When monoclinic O6 Se2 Sn1 [P2₁/c, no. 14] (under biaxial strain of -2.4% in the (100) plane) is calculated with r²SCAN, the atomic volume is 14.6 A^3/atom. When orthorhombic Fe3 Os2 Ru1 Ta3 Zn3 [Imm2, no. 44] is calculated with PET-OMat-S (machine-learned potential), the shear sound speed (polycrystalline) is 2.394 km/s and the Debye temperature from elastic constants is 330.3 K. When monoclinic Al3 Ga3 In1 P4 Sb3 [Cm, no. 8] is calculated with GGA-PBEsol (remark: doubtful: the gap is so narrow that the bands may be inverted), the CBM effective mass is 0.34 m₀. When orthorhombic Br4 K1 Pd1 Rb1 [Pmmm, no. 47] is calculated with r²SCAN, the static εr is 5.0.